First-principles data

The reaction Si-N + HF → Si-F + H-N of one molecule with one Si-N bond in a-SiBCN (8 at.% H, Si28B24N54C8H10 supercell) (attack on Si bonded to 4 N, cleaving one typical 1.78 Å bond to N that links 3 Si, at 111° and 122° to that bond) was studied in r²SCAN+rVV10 (remark: this method missed its lab check on reaction energies; the glass is a bond-switching model; this glass's gap and easiest reactions may be those of defects), where its Δ_rG at 25 °C and gas partial pressures of 1 bar each equals -0.26 eV, its Δ_rG at 400 °C and gas partial pressures of 1 bar each equals 0.31 eV and its Δ_rG at 900 °C and gas partial pressures of 1 bar each equals 1.06 eV.
Within r²SCAN+rVV10, the reaction C=C + H2O → C(OH)-CH of one molecule with one C=C bond in hydrogenated a-C containing 36 atom % H (C96H54 supercell) (at one 1.34 Å bond picked as typical, with the attacked C bonded to 1 H and 2 C, and the double bond's other C to 3 C at angles of 117° and 126° to the bond) (remark: this method missed its lab check on reaction energies; the glass is a bond-switching model) is found to have a Δ_rG at 25 °C and gas partial pressures of 1 bar each of 1.50 eV, a Δ_rG at 400 °C and gas partial pressures of 1 bar each of 2.17 eV and a Δ_rG at 900 °C and gas partial pressures of 1 bar each of 3.05 eV.
Within r²SCAN+rVV10, the reaction Si-O + H2O → Si-OH + H-O of one molecule with one Si-O bond in a-SiOCN (11 at.% H, Si40O40N18C10H14 supercell) (Si–O scission at a site chosen as representative, 1.63 Å bond, target Si bound to 2 O, 1 N and 1 C, leaving-group O shared by 2 Si with a bridging angle of 126°) (remark: this method missed its lab check on reaction energies; the glass is a bond-switching model; the attacked bond doesn't fully break) is found to have a Δ_rG at 25 °C and gas partial pressures of 1 bar each of 1.44 eV, a Δ_rG at 400 °C and gas partial pressures of 1 bar each of 2.07 eV and a Δ_rG at 900 °C and gas partial pressures of 1 bar each of 2.86 eV.
The reaction Si-N + HF → Si-F + H-N of one molecule with one Si-N bond in amorphous Si2N2O (at one 1.75 Å bond picked as typical, with the attacked Si bonded to 1 O and 3 N, and the leaving N to 3 Si at angles of 87° and 134° to the bond) was studied in r²SCAN+rVV10 (remark: this method missed its lab check on reaction energies; a learned potential made the glass; other bonds change too), where its Δ_rG at 25 °C and gas partial pressures of 1 bar each equals 1.06 eV, its Δ_rG at 400 °C and gas partial pressures of 1 bar each equals 1.65 eV and its Δ_rG at 900 °C and gas partial pressures of 1 bar each equals 2.41 eV.